First-principles data

With PET-OMAD-S (machine-learned potential), we obtain for Ag₂CdSiS₂Te₂ (Fmm2) a shear modulus (Hill average) of 15.02 GPa, a Young's modulus (Hill average) of 41.09 GPa, a highest zone-centre vibration of the computed cell of 444.2 cm⁻¹, a Poisson's ratio (Hill average) of 0.368, a longitudinal speed of sound in a polycrystal of 3.643 km/s and a transverse speed of sound in a polycrystal of 1.663 km/s.

With r2SCAN, we obtain for InBi (F-43m) a lattice constant a of 6.758 Å, a density of 6.968 g/cm³, a mean distance to the nearest neighbour of 2.926 Å and a mean distance from Bi to its 4 nearest neighbours of 2.926 Å.